Simulation summary

ωB97M-V//ωB97X-D3(BJ) predicts that MoO2Br2 + CO → MoOBr2 + CO2 (O transfer, gas phase) has a quantum tunnelling correction factor at 100 °C from the Eckart model for the singlet pathway's highest transition state of 1.2, a quantum tunnelling correction factor at 200 °C from the Eckart model for the singlet pathway's highest transition state of 1.1, a quantum tunnelling correction factor at 300 °C from the Eckart model for the singlet pathway's highest transition state of 1.1 and a quantum tunnelling correction factor at 400 °C from the Eckart model for the singlet pathway's highest transition state of 1.1. ωB97M-V//ωB97X-D3(BJ) predicts that the gas-phase reaction HfCl4 + Si(OCH3)(OSiH3)3 → Hf(CH3O)Cl3 + SiCl(OSiH3)3 (second reactant: a molecular model of a methoxy group; surface modeled: silica) (remark: another of the model's groups binds in the highest saddle, which may lie too low) has a κ_Eckart (highest TS, 100 °C) of 1, a κ_Eckart (highest TS, 200 °C) of 1, a κ_Eckart (highest TS, 300 °C) of 1 and a κ_Eckart (highest TS, 400 °C) of 1. ωB97M-V//ωB97X-D3(BJ) gives the gas-phase reaction Ir(acac) + NH3 → IrH(acac)(NH2) (acac: acetylacetonate) a κ_Eckart (highest TS, 100 °C) of 1, a κ_Eckart (highest TS, 200 °C) of 1, a κ_Eckart (highest TS, 300 °C) of 1 and a κ_Eckart (highest TS, 400 °C) of 1. ωB97M-V//ωB97X-D3(BJ) predicts that the homogeneous gas-phase conversion of TiI4 to Ti(N(CH3)2)I3 by ligand exchange with Al(N(CH3)2)3 releasing Al(N(CH3)2)2I has a κ_Eckart (highest TS, 100 °C) of 1, a κ_Eckart (highest TS, 200 °C) of 1, a κ_Eckart (highest TS, 300 °C) of 1 and a κ_Eckart (highest TS, 400 °C) of 1. ωB97M-V//ωB97X-D3(BJ) predicts that the gas-phase protolysis Ga(C2H5)3 + CH3OH → Ga(C2H5)2(CH3O) + C2H6 has a κ_Eckart (highest TS, 100 °C) of 3.6, a κ_Eckart (highest TS, 200 °C) of 2.2, a κ_Eckart (highest TS, 300 °C) of 1.7 and a κ_Eckart (highest TS, 400 °C) of 1.5. ωB97M-V//ωB97X-D3(BJ) predicts that the abstraction reaction BCl3 + SiCl3 → BCl2 + SiCl4 in the gas phase has a κ_Eckart (highest TS, 100 °C) of 1, a κ_Eckart (highest TS, 200 °C) of 1, a κ_Eckart (highest TS, 300 °C) of 1 and a κ_Eckart (highest TS, 400 °C) of 1. ωB97M-V//ωB97X-D3(BJ) gives the gas-phase oxidative addition Mo(CH2CHCH2)Cp(CO) + CH3OH → MoH(CH2CHCH2)(CH3O)Cp(CO) a κ_Eckart (highest TS, 100 °C) of 2, a κ_Eckart (highest TS, 200 °C) of 1.5, a κ_Eckart (highest TS, 300 °C) of 1.4 and a κ_Eckart (highest TS, 400 °C) of 1.2. ωB97M-V//ωB97X-D3(BJ) predicts that the gas-phase reaction of NiCl2 with Si2H6 giving the oxidative-addition product Ni(SiH3)2Cl2 (remark: spin-contaminated) has a quantum tunnelling correction factor at 100 °C from the Eckart model for the singlet pathway's highest transition state of 1, a quantum tunnelling correction factor at 200 °C from the Eckart model for the singlet pathway's highest transition state of 1, a quantum tunnelling correction factor at 300 °C from the Eckart model for the singlet pathway's highest transition state of 1 and a quantum tunnelling correction factor at 400 °C from the Eckart model for the singlet pathway's highest transition state of 1. ωB97M-V//ωB97X-D3(BJ) gives the gas-phase abstraction Pt(MeCp)(CH3)3 + NH2 → Pt(cyclo[C(CH2)CHCHCHCH])(CH3)3 + NH3 a κ_Eckart (highest TS, 100 °C) of 8.2, a κ_Eckart (highest TS, 200 °C) of 3.6, a κ_Eckart (highest TS, 300 °C) of 2.4 and a κ_Eckart (highest TS, 400 °C) of 1.9. ωB97M-V//ωB97X-D3(BJ) gives the gas-phase silylation Nb((CH3)3CN)(N(CH3)2)3 + SiH4 → Nb((CH3)3CN)(N(CH3)2)2(SiH3) + HN(CH3)2 a κ_Eckart (highest TS, 100 °C) of 1.2, a κ_Eckart (highest TS, 200 °C) of 1.1, a κ_Eckart (highest TS, 300 °C) of 1.1 and a κ_Eckart (highest TS, 400 °C) of 1.1. ωB97M-V//ωB97X-D3(BJ) predicts that the gas-phase reaction Hf(CH3)2Cp2 + cyclo[NHSiH2NHSiH2] → Hf(NHSiH2NHSiH2(cyclo[CHCHCHCHCH]))(CH3)2Cp (second reactant: a molecular model of a silazane ring of two Si; surface modeled: silicon nitride) (remark: another of the model's groups binds in the highest saddle, which may lie too low) has a κ_Eckart (highest TS, 100 °C) of 1, a κ_Eckart (highest TS, 200 °C) of 1, a κ_Eckart (highest TS, 300 °C) of 1 and a κ_Eckart (highest TS, 400 °C) of 1. ωB97M-V//ωB97X-D3(BJ) predicts that the gas-phase silylation SiHCl3 + SiH2Cl2 → SiHCl2SiHCl2 + HCl has a κ_Eckart (highest TS, 100 °C) of 2.2, a κ_Eckart (highest TS, 200 °C) of 1.6, a κ_Eckart (highest TS, 300 °C) of 1.4 and a κ_Eckart (highest TS, 400 °C) of 1.2.